- HfRhAu2 [P4/mmm]: HSE elastic constant C13 168.7 GPa, elastic constant C33 228.2 GPa, elastic constant C44 75.60 GPa, Poisson's ratio (Hill average) 0.377, longitudinal speed of sound in a polycrystal 3.938 km/s, transverse speed of sound in a polycrystal 1.749 km/s